First-principles data

Crystal & Symmetry & Case & Method & Result \\
\hline
SiGe3S8 & I-42m & - & r2SCAN+D3(BJ) & G$_H$ 20.72 GPa; aggregate Young's modulus Y (VRH) 51.86 GPa; ΔE$_{mix}$ vs. P42/nmc GeS$_2$ and P42/nmc SiS$_2$ -0.461 meV/atom \\
CoRuTiGe & F-43m, No. 216 & - & PET-OMat-S (machine-learned potential) & G$_H$ 38.29 GPa; aggregate Young's modulus Y (VRH) 107.9 GPa; elastic constant C$_{11}$ 208.9 GPa; elastic constant C$_{12}$ 190.7 GPa; elastic constant C$_{44}$ 88.68 GPa; Poisson's ratio ν$_H$ in the Hill approximation 0.409 \\
TiCsSeS$_2$(100) slab & P-1, No. 2 & d$_{slab}$ = 21.5 Å & HSEsol+SOC & CBM depth below vacuum 3.80 eV \\
La$_6$CN$_2$ & P-1, No. 2 & - & DFT (PBEsol) & atomic volume 25.6 Å^3/atom \\